DFT results

Formula	Symmetry	Case	Method	Remark	Surface energy [J/m²]
Heusler ScPd2Sn	Fm-3m	(110) surface, 11.5 Å film	hybrid DFT (HSE06)	doubtful: it includes the strain energy of another functional's geometry	1.23
tetragonal Pt5Pd3	P4/mmm	(110) facet, 9.8 Å slab	optB88-vdW	doubtful: it includes the strain energy of another functional's geometry	2.01
rhombohedral Sc3IrO	R-3c	(10-10) facet, 7.0 Å slab	SevenNet-0 (machine-learned potential)	-	0.84
hexagonal Ba4IrCuZn2	P-6m2	(11-20) facet, 8.9 Å slab	hybrid DFT (HSE06)	doubtful: it includes the strain energy of another functional's geometry	0.48